Simulation summary

At the DFT-LDA level, InB2N3 (space group P-6m2) (remark: doubtful: it includes the strain energy of another functional's geometry) shows a ΔEf of 0.83 eV/atom.